Computed values

At the DFT (r2SCAN) level, OsCa2O6 [P42/mnm] shows an in-plane (ab) hole effective mass of 3.1 mₑ and a hole effective mass along c of 3.2 mₑ.
According to DFT (r2SCAN), CoMo3Zr2 [P63/mmc] has a per-atom electron population of the occupied Zr(4d) states of 2.9, a centroid of the occupied Zr 4d PDOS (E_F = 0) of -1.82 eV, a per-atom electron population of the occupied Mo(4d) states of 5.3, a centroid of the occupied Mo 4d PDOS (E_F = 0) of -2.30 eV, a per-atom electron population of the occupied Co(3d) states of 7.7 and a centroid of the occupied Co 3d PDOS (E_F = 0) of -2.27 eV.
According to DFT (r2SCAN), FePt [C2/m] has a per-atom electron population of the occupied Fe(3d) states of 6.5, a centroid of the occupied Fe 3d PDOS (E_F = 0) of -3.33 eV, a per-atom electron population of the occupied Pt(5d) states of 9.0 and a centroid of the occupied Pt 5d PDOS (E_F = 0) of -3.77 eV.
At the r2SCAN+U level, RhCuLa2O6 [P21/m] shows a DOS at E_F of 0.19 per eV per atom.
According to DFT (r2SCAN), Pt6NiBa2Si [R-3m] has a width of the energy range where the principal components of Re ε differ in sign of 0.00 eV and a mean ε2 over 800–2500 nm (interband only, no Drude term) of 27.
According to DFT (r2SCAN), Na5TlF6 [C2/m] has a theoretical E_gap of 4.69 eV.
At the r2SCAN+U level, Cr2O5 [P212121] shows an atomic volume of 13.8 A^3/atom.
According to r2SCAN+U, CrIn2PbF8 [P-1] has a hole effective mass at 2° from the c axis of 15 mₑ, a m_h* at 8° from [110] of 30 mₑ and a m_h* at 4° from [1−10] of 41 mₑ.
At the r2SCAN+rVV10 level, CrPdSe4 [C2/m] shows a plasma energy of 3.00 eV, an rms electron group velocity at E_F of 4.23 ×10⁵ m/s, a ρ·λ of 24.9 ×10⁻¹⁶ Ω m², a lowest plasma frequency ω_p of 2.34 eV, a maximum plasma frequency of 3.68 eV and a resistivity × MFP along the best axis of 16.7 ×10⁻¹⁶ Ω m².
According to DFT (r2SCAN), Zn12Ag3Hf [P4/mmm] has a per-atom electron population of the occupied Hf(5d) states of 4.2, a centroid of the occupied Hf 5d PDOS (E_F = 0) of -2.10 eV, a per-atom electron population of the occupied Ag(4d) states of 9.8, a centroid of the occupied Ag 4d PDOS (E_F = 0) of -5.71 eV, a per-atom electron population of the occupied Zn(3d) states of 10 and a centroid of the occupied Zn 3d PDOS (E_F = 0) of -7.82 eV.
At the r2SCAN+U level, TlNi(BO3)2 [R-3] shows an atomic volume of 9.9 A^3/atom.
According to DFT (r2SCAN), Al3Zr3C5 [P63/mmc] has a plasma energy of 3.45 eV, an rms electron group velocity at E_F of 8.08 ×10⁵ m/s, a ρ·λ of 33.4 ×10⁻¹⁶ Ω m², a lowest plasma frequency ω_p of 0.47 eV, a maximum plasma frequency of 4.22 eV and a resistivity × MFP along the best axis of 22.4 ×10⁻¹⁶ Ω m².
At the DFT (r2SCAN) level, AlNi16Y2 [R3m] shows an elastic stiffness C11 of 287 GPa, an elastic stiffness C12 of 122 GPa, an elastic stiffness C13 of 102 GPa, an elastic stiffness C33 of 320 GPa, an elastic stiffness C44 of 73.0 GPa and an elastic stiffness C14 of -3.3 GPa.
At the DFT (r2SCAN) level, DyLiO2 [P21/c] shows a ΔH_f of -3.18 eV per atom.
According to DFT (r2SCAN), Cs5CuPoO2 [P4/mmm] has an electronic band gap at the r2SCAN level without SOC of 0.83 eV.
According to DFT (r2SCAN), Au2NbMg [P4/mmm] has an atomic volume of 17.4 A^3/atom.
According to DFT (r2SCAN), GaCr4V [C2/m] has a bulk elastic modulus of 111 GPa.
According to DFT (r2SCAN), Ba3In2O5Cl2 [I4/mmm] has a ratio of bulk to shear moduli (K/G) of 2.03, a longitudinal wave speed c_L of 4.57 km s⁻¹, a transverse sound velocity of 2.49 km s⁻¹, an average speed of sound of 2.78 km s⁻¹, a characteristic Debye temperature Θ of 311 K and a glass limit of κ_lat of 0.75 W/(m·K).
According to DFT (r2SCAN), TaCuBa2O6 [Fm-3m] has a per-atom electron population of the occupied Ba(5p) states of 5.9, a band center ε_5p − E_VBM of occupied Ba states of -10.00 eV, a per-atom electron population of the occupied Cu(3d) states of 8.9, a band center ε_3d − E_VBM of occupied Cu states of -3.44 eV, a per-atom electron population of the occupied Ta(5d) states of 2.5 and a band center ε_5d − E_VBM of occupied Ta states of -3.33 eV.
At the DFT (r2SCAN) level, Ca2MgCu3Sn4 [P-4m2] shows a V_zz at the Ca nucleus of 1.41 ×10²¹ V/m², an asymmetry parameter η of the Ca EFG tensor of 0.15, a magnitude of C_Q(Ca) of 1.39 MHz, a position of the highest-frequency peak in the calcium NQR spectrum of 0.297 MHz, a V_zz at the Mg nucleus of -0.55 ×10²¹ V/m² and an asymmetry parameter η of the Mg EFG tensor of 0.00.
According to r2SCAN+rVV10, Sr2Ag3InSb4 [P-4m2] has a centroid of the occupied Sb 5s PDOS (E_F = 0) of -9.71 eV, a per-atom electron population of the occupied Sb(5p) states of 4.0 and a centroid of the occupied Sb 5p PDOS (E_F = 0) of -3.20 eV.
At the r2SCAN+U level, Ra4NiRe2O12 [R-3m] shows an atomic volume of 14.5 A^3/atom.
According to DFT (r2SCAN), Np2O2BrCl [P4mm] has a conduction-band effective mass of 1.40 mₑ.
At the r2SCAN + SOC level, SrVO6P [P21/c] shows a SOC-corrected r2SCAN band gap of 2.78 eV.